DFT results

the Te–Ge pair in 2 µm thick Si doped to 1.2 × 10¹⁵ cm⁻³ was studied in VASP (PBE, full mesh), where its log10 of the dark current density equals -17.1 A/cm².
The (110) surface of CsBaPt4 (F-43m) was studied in r2SCAN+rVV10, where its electron work function equals 2.74 eV.
AlCsPb2Te4 (I-42m) was studied in r2SCAN+rVV10, where its volume equals 35.2 Å^3/atom.
Within band-to-band tunnelling in the simulated diode, from HSE06-matched PBE bands, an Al2GaInP4 film of thickness 1.4 µm and doping density 3 × 10^16 cm^-3 (remark: an upper limit) is found to have a log10 of the tunneling current density at breakdown of -20 A/cm².
Within r2SCAN, LuNaTe2 (P-3m1) is found to have a magnetic moment per atom of 0.00 μB per atom.
OSe2W (Cmme) was studied in HSE06, where its calculated energy gap equals 1.23 eV.
LAU-type SiGeO4 (258 K, 3 bar) (Kr, single gas) was studied in our DFT code (rVV10), where its activation barrier for diffusion in the crystal equals 5.11 RT and its log10(K_H [mmol g⁻¹ bar⁻¹]) equals 1.98.
Within r2SCAN, BaMg2O12S3 (R-3c) is found to have a magnetic moment per atom of 0.00 μB per atom.
aluminum-doped 4H-SiC with a doping concentration of 10^20.25 cm⁻³, annealed at 1200 °C after growth at 2000 °C, an anion share of 1 and a hydrogen pressure of 10^−1 bar was studied in HSE06 with charged-cell correction (remark: hydrogen from H2 or its compound with the anion, whichever gives it the lower chemical potential), where its acceptor transition level relative to the VBM equals 0.213 eV.
Within our DFT code (PBE), Pt3Ge on Rh(111) at 250 °C and +1.5% strain is found to have a lowest swap energy with the first subsurface layer of 0.25 eV, an adsorbate–substrate stretch frequency of on-top CO of 474 cm-1, a temperature of desorption of 382 K and a CO coverage θ of 0.23 ML.
BiS3Sb (Pnma) was studied in r2SCAN+rVV10, where its magnetic moment per atom equals 0.00 μB per atom.
Within r2SCAN, the Au2Nb (11-21) surface (P6/mmm) is found to have an electron work function of 4.25 eV.
Si: the Si(001) surface with 1 B and 2 Si added, structure d2da5a was studied in our DFT code (PBEsol), where its energy change from the start equals -0.26 eV.
Within r2SCAN, tetrarooseveltite (bismuth orthoarsenate) is found to have a r2SCAN electronic dielectric constant of 4.98.
Within PET-OMat, on slabs that it relaxed and DFT didn't, LiTe2Ti (P-3m1) (face: (0 0 1)) is found to have a Wulff-averaged surface energy from slabs optimized solely with a machine-learned force field of 0.30 J m-2, a fraction of the equilibrium crystal shape covered by its dominant {hkl} family, from slabs relaxed only with a machine-learning potential of 66 %, a flatness of the Wulff construction from ML-relaxed slabs without DFT relaxation of 1.19, a Wulff shape elongation (slabs relaxed with an MLIP only) of 1, a Wulff particle sphericity Ψ (slabs relaxed by MLFF only) of 0.91 and a {001} area fraction of the Wulff shape (slabs relaxed by MLIP only) of 2 %.
BeNi3 (Pm-3m) was studied in PBE, where its volume equals 10.1 Å^3/atom.
a crystal of GaSb with zinc doping of 10^20.1 per cm³, thermally annealed at 400 °C following 700 °C growth at anion share 0.8 under hydrogen at 10^−1 bar was studied in VASP (PBEsol) (remark: in holes, at the solubility limit), where its log10 of the maximum achievable doping in cm⁻³ equals 20.76.
Within VASP (PBE), a two-thirds F-terminated, one-third As-terminated Ge(111) surface held at +3% strain (remark: counted from the hydrogen-terminated face) is found to have a surface stress change Δτ of 0.352 N/m.
CsSb2Se4 (P-1) was studied in r2SCAN+rVV10, where its ΔH_f equals -0.61 eV/atom.
The (211) surface of MgInF3 (Pm-3m) was studied in r2SCAN+rVV10, where its surface energy per unit area equals 0.57 J m-2.
AgLi5O3 (C2/m) was studied in DD-r2SCANH with spin-orbit coupling, where its DD-r2SCANH minimum direct gap minus fundamental gap equals 0.06 eV.
Within r2SCAN with broken-symmetry determinants, the diamond NV⁻ colour centre with strain components of (+1, +1, +1)% at a ¹³C concentration of 2.5% is found to have a ΔE_ST (singlet minus triplet) of 0.28 eV.
Within r2SCAN, NdPt4Ge12 (Im-3) (remark: 4f moments left out) is found to have a magnetic moment per atom of 0.00 μB per atom.
Within VASP (PBE+U), Ag(100)|MgO|NiO at −1.2% strain is found to have a workfunction of 3.69 eV, an ordering energy E_ord of 49.6 meV and an interfacial separation energy of 0.331 J m-2.
GeNiSb (R-3m) was studied in r2SCAN, where its volume equals 19.8 Å^3/atom.
CuSr (P63/mmc) was studied in PBE, where its ΔH_f equals -0.11 eV/atom.
Mg2OCl2 (R-3m) was studied in optB86b-vdW, where its magnetic moment per atom equals 0.00 μB per atom.
Al2O3: α-Al2O3 with 1 Hf and 1 Mg added, and 3 Al removed, in charge state −1, structure 565b95 was studied in our DFT code (PBEsol), where its energy change from the start equals 1.13 eV.
GeRuY (Pnma) was studied in r2SCAN, where its magnetic moment per atom equals 0.00 μB per atom.
the TiC/AlN/GaN structure under −2.4% strain with a 13-monolayer AlN barrier and In in channel plane 3 was studied in PBEsol (remark: planes in order from the GaN), where its 2DEG density equals 16.6 10¹²/cm², its mean barrier height ⟨Φ_B⟩ equals 2.35 eV, its minimum nitride-plane buckling equals 0.60 Å, its depth of the two-dimensional electron gas equals 5.78 Å and its sub-band splitting equals 1.17 eV.
the Ca2PdPt (110) surface (Fm-3m) was studied in PBE, where its surface energy per unit area equals 0.75 J m-2.
A (100)-oriented surface of NbOI2 (niobium oxydiiodide) (C2) was studied in r2SCAN+rVV10, where its semi-local DFT electron affinity (EA) equals 4.29 eV and its ionisation energy I at the semilocal level equals 5.37 eV.